Calculated properties

compound & symmetry & method & computed band gap [eV] \\
\hline
SnS$_2$O$_6$F$_2$ & P2$_1$/c & PBE0 & 6.4 \\
Ti5VFe4 & P4/mmm & DFT (r2SCAN) & 0.0 \\
Ca$_5$Si$_2$N$_6$ & C2/m & hybrid DFT (HSE06) & 3.7 \\
AgMg2AlTe4 & I-4 & hybrid DFT (HSE06) & 2.5 \\
BiSc$_3$(BO$_3$)$_4$ & R3 & G0W0 with spin-orbit coupling & 5.4 \\
sulvanite Cu$_3$NbTe$_4$ & - & an optimally tuned hybrid with spin-orbit coupling & 1.6 \\
Ba$_3$SrNb$_2$O$_9$ & P6$_3$/m & DD-RSH-CAM with spin-orbit coupling & 6.7 \\
CsCuSe2 & P21/c & DFT (r2SCAN) & 0.7 \\